compound, symmetry, functional, volume per atom [Å³ per atom]
Cd3ZnSe4, P3m1, Stillinger-Weber (force field), 26.3
Y4C2SbAs, P-6m2, optB88-vdW, 21.3
Ba2CaSeO6, Fm-3m, LDA, 13.2
GeSi, Amm2, GFN1-xTB (tight binding), 23.1